Simulation summary

* pair of neutral Se and Y atoms in vacuum, most stable electronic state found, E = 0 for the dissociated atoms: scalar-relativistic CCSD(T) (remark: not checked against measurements) interaction potential at an internuclear distance of 0.4 Å 3951.0 eV, interaction potential at an internuclear distance of 0.45 Å 2839.5 eV, interaction potential at an internuclear distance of 0.6 Å 1136.1 eV, interaction potential at an internuclear distance of 0.7 Å 647.6 eV, interaction potential at an internuclear distance of 0.8 Å 397.9 eV, interaction potential at an internuclear distance of 0.9 Å 257.5 eV
* pair of neutral Ne and Ir atoms in vacuum, most stable electronic state found, E = 0 for the dissociated atoms: scalar-relativistic Hartree-Fock (remark: not checked against measurements) interaction potential at an internuclear distance of 0.25 Å 7371.2 eV, interaction potential at an internuclear distance of 0.3 Å 4714.3 eV, interaction potential at an internuclear distance of 0.35 Å 3146.8 eV, interaction potential at an internuclear distance of 0.4 Å 2188.6 eV, interaction potential at an internuclear distance of 0.45 Å 1567.2 eV, interaction potential at an internuclear distance of 0.5 Å 1139.8 eV
* pair of neutral Ni and Zn atoms in vacuum, most stable electronic state found, E = 0 for the dissociated atoms: scalar-relativistic LDA (remark: not checked against measurements) interaction potential at an internuclear distance of 0.25 Å 8772.3 eV, interaction potential at an internuclear distance of 0.3 Å 5691.6 eV, interaction potential at an internuclear distance of 0.35 Å 3897.2 eV, interaction potential at an internuclear distance of 0.4 Å 2622.1 eV, interaction potential at an internuclear distance of 0.45 Å 1799.0 eV, interaction potential at an internuclear distance of 0.5 Å 1270.0 eV
* pair of neutral Si and Au atoms in vacuum, most stable electronic state found, E = 0 for the dissociated atoms: scalar-relativistic LDA (remark: not checked against measurements) interaction potential at an internuclear distance of 0.25 Å 10277.9 eV, interaction potential at an internuclear distance of 0.3 Å 6579.4 eV, interaction potential at an internuclear distance of 0.35 Å 4425.4 eV, interaction potential at an internuclear distance of 0.4 Å 3081.1 eV, interaction potential at an internuclear distance of 0.45 Å 2189.9 eV, interaction potential at an internuclear distance of 0.5 Å 1584.2 eV
* pair of neutral Mg and Xe atoms in vacuum, most stable electronic state found, E = 0 for the dissociated atoms: scalar-relativistic Hartree-Fock (remark: not checked against measurements) interaction potential at an internuclear distance of 0.2 Å 11296.4 eV, interaction potential at an internuclear distance of 0.25 Å 6980.4 eV, interaction potential at an internuclear distance of 0.3 Å 4658.1 eV, interaction potential at an internuclear distance of 0.35 Å 3246.0 eV, interaction potential at an internuclear distance of 0.4 Å 2298.5 eV, interaction potential at an internuclear distance of 0.45 Å 1667.6 eV
* pair of neutral B and F atoms in vacuum, most stable electronic state found, E = 0 for the dissociated atoms: scalar-relativistic MP2 (remark: not checked against measurements) interaction potential at an internuclear distance of 0.05 Å 9367.1 eV, interaction potential at an internuclear distance of 0.07 Å 6008.5 eV, interaction potential at an internuclear distance of 0.1 Å 3615.5 eV, interaction potential at an internuclear distance of 0.125 Å 2553.7 eV, interaction potential at an internuclear distance of 0.15 Å 1877.8 eV, interaction potential at an internuclear distance of 0.2 Å 1101.8 eV
* pair of neutral Li and Fe atoms in vacuum, most stable electronic state found, E = 0 for the dissociated atoms: scalar-relativistic CCSD(T) (remark: not checked against measurements) interaction potential at an internuclear distance of 0.7 Å 62.96 eV, interaction potential at an internuclear distance of 0.8 Å 37.46 eV, interaction potential at an internuclear distance of 0.9 Å 22.64 eV, interaction potential at an internuclear distance of 1 Å 14.24 eV, interaction potential at an internuclear distance of 1.1 Å 9.075 eV, interaction potential at an internuclear distance of 1.2 Å 5.959 eV
* pair of neutral Ag and In atoms in vacuum, most stable electronic state found, E = 0 for the dissociated atoms: scalar-relativistic LDA (remark: not checked against measurements) interaction potential at an internuclear distance of 0.8 Å 633.3 eV, interaction potential at an internuclear distance of 0.9 Å 397.9 eV, interaction potential at an internuclear distance of 1 Å 256.3 eV, interaction potential at an internuclear distance of 1.1 Å 167.1 eV, interaction potential at an internuclear distance of 1.2 Å 109.1 eV, interaction potential at an internuclear distance of 1.3 Å 70.57 eV
* an isolated pair of neutral Br and Sr atoms, lowest electronic state found, relative to the separate atoms: scalar-relativistic LDA (remark: not checked against measurements) interaction potential at an internuclear distance of 1.3 Å 56.65 eV, interaction potential at an internuclear distance of 1.4 Å 38.82 eV, interaction potential at an internuclear distance of 1.5 Å 26.52 eV, interaction potential at an internuclear distance of 1.6 Å 17.34 eV, interaction potential at an internuclear distance of 1.8 Å 6.054 eV, interaction potential at an internuclear distance of 2 Å 0.264 eV
* an isolated pair of neutral Ar and Re atoms, lowest electronic state found, relative to the separate atoms: scalar-relativistic LDA (remark: not checked against measurements) interaction potential at an internuclear distance of 0.7 Å 591.2 eV, interaction potential at an internuclear distance of 0.8 Å 357.4 eV, interaction potential at an internuclear distance of 0.9 Å 219.8 eV
* pair of neutral Rh and Hf atoms in vacuum, most stable electronic state found, E = 0 for the dissociated atoms: scalar-relativistic MP2 (remark: not checked against measurements; lacks spin-orbit coupling, which matters here; less sure, as one determinant describes the pair poorly) interaction potential at an internuclear distance of 1.2 Å 72.03 eV
* an isolated pair of neutral Br and Rh atoms, lowest electronic state found, relative to the separate atoms: scalar-relativistic CCSD(T) (remark: not checked against measurements) interaction potential at an internuclear distance of 0.45 Å 3269.2 eV, interaction potential at an internuclear distance of 0.5 Å 2323.4 eV, interaction potential at an internuclear distance of 0.6 Å 1263.7 eV, interaction potential at an internuclear distance of 0.7 Å 748.4 eV, interaction potential at an internuclear distance of 0.8 Å 462.8 eV, interaction potential at an internuclear distance of 0.9 Å 289.2 eV
* pair of neutral Tc and Hg atoms in vacuum, most stable electronic state found, E = 0 for the dissociated atoms: scalar-relativistic LDA (remark: not checked against measurements) interaction potential at an internuclear distance of 2.6 Å -0.726 eV
* pair of neutral Be and Si atoms in vacuum, most stable electronic state found, E = 0 for the dissociated atoms: scalar-relativistic LDA (remark: not checked against measurements) interaction potential at an internuclear distance of 0.25 Å 926.5 eV, interaction potential at an internuclear distance of 0.3 Å 655.0 eV, interaction potential at an internuclear distance of 0.35 Å 471.5 eV, interaction potential at an internuclear distance of 0.4 Å 343.5 eV, interaction potential at an internuclear distance of 0.45 Å 253.2 eV, interaction potential at an internuclear distance of 0.5 Å 189.1 eV
* an isolated pair of neutral Kr and Pd atoms, lowest electronic state found, relative to the separate atoms: scalar-relativistic LDA (remark: not checked against measurements) interaction potential at an internuclear distance of 1.3 Å 45.43 eV, interaction potential at an internuclear distance of 1.4 Å 28.63 eV, interaction potential at an internuclear distance of 1.5 Å 17.78 eV, interaction potential at an internuclear distance of 1.6 Å 10.74 eV, interaction potential at an internuclear distance of 1.8 Å 3.299 eV, interaction potential at an internuclear distance of 2 Å 0.421 eV
* pair of neutral Ar and La atoms in vacuum, most stable electronic state found, E = 0 for the dissociated atoms: scalar-relativistic ωB97M-V (remark: not checked against measurements) interaction potential at an internuclear distance of 1.2 Å 85.43 eV, interaction potential at an internuclear distance of 1.3 Å 59.75 eV, interaction potential at an internuclear distance of 1.4 Å 42.41 eV, interaction potential at an internuclear distance of 1.5 Å 30.06 eV, interaction potential at an internuclear distance of 1.6 Å 21.41 eV, interaction potential at an internuclear distance of 1.8 Å 10.95 eV
* pair of neutral Ni and Au atoms in vacuum, most stable electronic state found, E = 0 for the dissociated atoms: scalar-relativistic PBE0 (remark: not checked against measurements) interaction potential at an internuclear distance of 0.35 Å 7795.0 eV, interaction potential at an internuclear distance of 0.4 Å 5292.7 eV, interaction potential at an internuclear distance of 0.45 Å 3723.0 eV, interaction potential at an internuclear distance of 0.5 Å 2682.2 eV, interaction potential at an internuclear distance of 0.6 Å 1420.8 eV, interaction potential at an internuclear distance of 0.7 Å 775.3 eV
* pair of neutral B and S atoms in vacuum, most stable electronic state found, E = 0 for the dissociated atoms: scalar-relativistic ωB97M-V (remark: not checked against measurements) interaction potential at an internuclear distance of 0.3 Å 881.4 eV, interaction potential at an internuclear distance of 0.35 Å 614.8 eV, interaction potential at an internuclear distance of 0.4 Å 438.2 eV, interaction potential at an internuclear distance of 0.45 Å 319.4 eV, interaction potential at an internuclear distance of 0.5 Å 238.4 eV, interaction potential at an internuclear distance of 0.6 Å 142.2 eV
* pair of neutral Ar and Xe atoms in vacuum, most stable electronic state found, E = 0 for the dissociated atoms: scalar-relativistic Hartree-Fock (remark: the same calculation in r2SCAN missed its lab check on noble gases' repulsion below 80 eV) interaction potential at an internuclear distance of 0.6 Å 1018.2 eV, interaction potential at an internuclear distance of 0.7 Å 621.1 eV, interaction potential at an internuclear distance of 0.8 Å 405.5 eV, interaction potential at an internuclear distance of 0.9 Å 277.0 eV, interaction potential at an internuclear distance of 1 Å 195.0 eV, interaction potential at an internuclear distance of 1.1 Å 139.1 eV
* pair of neutral Ba and Pt atoms in vacuum, most stable electronic state found, E = 0 for the dissociated atoms: scalar-relativistic Hartree-Fock (remark: not checked against measurements; lacks spin-orbit coupling, which matters here) interaction potential at an internuclear distance of 2 Å 2.021 eV, interaction potential at an internuclear distance of 2.2 Å -0.107 eV
* an isolated pair of neutral Fe and Se atoms, lowest electronic state found, relative to the separate atoms: scalar-relativistic r2SCAN (remark: not checked against measurements) interaction potential at an internuclear distance of 2 Å -3.308 eV
* homonuclear pair of neutral xenon atoms in isolation, most stable electronic state found, E = 0 for the dissociated atoms: scalar-relativistic Hartree-Fock (remark: the same calculation in r2SCAN missed its lab check on noble gases' repulsion below 80 eV) interaction potential at an internuclear distance of 1.4 Å 96.79 eV, interaction potential at an internuclear distance of 1.5 Å 72.18 eV, interaction potential at an internuclear distance of 1.6 Å 54.68 eV, interaction potential at an internuclear distance of 1.8 Å 32.25 eV, interaction potential at an internuclear distance of 2 Å 19.58 eV, interaction potential at an internuclear distance of 2.2 Å 11.65 eV
* pair of neutral Mn and Sr atoms in vacuum, most stable electronic state found, E = 0 for the dissociated atoms: scalar-relativistic PBE0 (remark: not checked against measurements) interaction potential at an internuclear distance of 0.6 Å 887.5 eV, interaction potential at an internuclear distance of 0.7 Å 523.6 eV, interaction potential at an internuclear distance of 0.8 Å 306.4 eV, interaction potential at an internuclear distance of 0.9 Å 182.3 eV, interaction potential at an internuclear distance of 1 Å 113.2 eV, interaction potential at an internuclear distance of 1.1 Å 71.16 eV
* pair of neutral Te and Pb atoms in vacuum, most stable electronic state found, E = 0 for the dissociated atoms: scalar-relativistic LDA (remark: not checked against measurements; lacks spin-orbit coupling, which matters here) interaction potential at an internuclear distance of 2 Å 0.457 eV, interaction potential at an internuclear distance of 2.2 Å -3.244 eV, interaction potential at an internuclear distance of 2.4 Å -4.691 eV
* pair of neutral H and In atoms in vacuum, most stable electronic state found, E = 0 for the dissociated atoms: scalar-relativistic ωB97M-V (remark: not checked against measurements) interaction potential at an internuclear distance of 1.2 Å 1.648 eV, interaction potential at an internuclear distance of 1.3 Å -0.133 eV, interaction potential at an internuclear distance of 1.4 Å -1.288 eV
* pair of neutral Ar and Tc atoms in vacuum, most stable electronic state found, E = 0 for the dissociated atoms: scalar-relativistic r2SCAN (remark: not checked against measurements) interaction potential at an internuclear distance of 0.25 Å 8300.1 eV, interaction potential at an internuclear distance of 0.3 Å 5492.0 eV, interaction potential at an internuclear distance of 0.35 Å 3823.6 eV, interaction potential at an internuclear distance of 0.4 Å 2659.5 eV, interaction potential at an internuclear distance of 0.45 Å 1900.9 eV, interaction potential at an internuclear distance of 0.5 Å 1400.9 eV
* pair of neutral Mg and Sc atoms in vacuum, most stable electronic state found, E = 0 for the dissociated atoms: scalar-relativistic PBE0 (remark: not checked against measurements) interaction potential at an internuclear distance of 2.8 Å 0.131 eV
* pair of neutral As and Ru atoms in vacuum, most stable electronic state found, E = 0 for the dissociated atoms: scalar-relativistic LDA (remark: not checked against measurements) interaction potential at an internuclear distance of 0.7 Å 661.5 eV, interaction potential at an internuclear distance of 0.8 Å 403.4 eV, interaction potential at an internuclear distance of 0.9 Å 252.7 eV, interaction potential at an internuclear distance of 1 Å 158.7 eV, interaction potential at an internuclear distance of 1.1 Å 98.11 eV, interaction potential at an internuclear distance of 1.2 Å 59.23 eV
* pair of neutral Sn and Lu atoms in vacuum, most stable electronic state found, E = 0 for the dissociated atoms: scalar-relativistic LDA (remark: not checked against measurements) interaction potential at an internuclear distance of 0.4 Å 7887.8 eV, interaction potential at an internuclear distance of 0.45 Å 5425.1 eV, interaction potential at an internuclear distance of 0.5 Å 3828.7 eV, interaction potential at an internuclear distance of 0.6 Å 2062.2 eV, interaction potential at an internuclear distance of 0.7 Å 1176.2 eV, interaction potential at an internuclear distance of 0.8 Å 688.2 eV
* pair of neutral F and Lu atoms in vacuum, most stable electronic state found, E = 0 for the dissociated atoms: scalar-relativistic PBE0 (remark: not checked against measurements) interaction potential at an internuclear distance of 0.2 Å 10043.8 eV, interaction potential at an internuclear distance of 0.25 Å 6133.6 eV, interaction potential at an internuclear distance of 0.3 Å 3971.9 eV, interaction potential at an internuclear distance of 0.35 Å 2642.6 eV, interaction potential at an internuclear distance of 0.4 Å 1810.3 eV, interaction potential at an internuclear distance of 0.45 Å 1279.4 eV
* pair of neutral S and Ar atoms in vacuum, most stable electronic state found, E = 0 for the dissociated atoms: scalar-relativistic Hartree-Fock (remark: not checked against measurements) interaction potential at an internuclear distance of 0.45 Å 945.1 eV, interaction potential at an internuclear distance of 0.5 Å 709.7 eV, interaction potential at an internuclear distance of 0.6 Å 433.0 eV, interaction potential at an internuclear distance of 0.7 Å 285.9 eV, interaction potential at an internuclear distance of 0.8 Å 195.5 eV, interaction potential at an internuclear distance of 0.9 Å 132.4 eV
* an isolated pair of neutral Y and I atoms, lowest electronic state found, relative to the separate atoms: scalar-relativistic r2SCAN (remark: not checked against measurements) interaction potential at an internuclear distance of 0.35 Å 8158.8 eV, interaction potential at an internuclear distance of 0.4 Å 5596.4 eV, interaction potential at an internuclear distance of 0.45 Å 3998.3 eV, interaction potential at an internuclear distance of 0.5 Å 2967.1 eV, interaction potential at an internuclear distance of 0.6 Å 1725.1 eV, interaction potential at an internuclear distance of 0.7 Å 1021.6 eV